First-principles data

DFT (r2SCAN) run on Ni2Al3 (space group P-3m1) finished: bulk density of states at the Fermi level = 0.245 states/(eV atom)